Calculated properties

Zr6B3N2 (space group C2/m)
functional: HSE06
density of states within about 0.4 eV of the Fermi energy: 0.275 states/eV per atom

Pt4Pd5Zn4 (space group I4/m)
functional: HSE06
density of states within about 0.4 eV of the Fermi energy: 0.437 states/eV per atom